Simulation summary

Ag2 S5 Sr2 Zr1 in C2/m, #12 by TPSS (remark: doubtful: it includes the strain energy of another functional's geometry) => ΔH_f -1.38 eV atom⁻¹
Ba3IrC3N3 in P63/m by r2SCAN => ΔH_f -0.82 eV atom⁻¹
Al5 Nb1 Ru6 in Immm, #71 by MACE-MPA-0 (machine-learned potential) => ΔH_f -0.66 eV atom⁻¹
Bi1 Ga1 Ni2 Ti2 in I-42d, #122 by r2SCAN => ΔH_f -0.47 eV atom⁻¹
Au1 Cu3 Pd1 in Cm, #8 by r2SCAN => ΔH_f -0.09 eV atom⁻¹
L12 TmAl3 by PET-OMat-S (machine-learned potential) => ΔH_f -0.40 eV atom⁻¹
BaAgVTe3 in P21/m by MS1 (remark: doubtful: it includes the strain energy of another functional's geometry) => ΔH_f -0.87 eV atom⁻¹
B1 Ni2 Pd1 in Cmcm, #63 by PBEsol => ΔH_f -0.26 eV atom⁻¹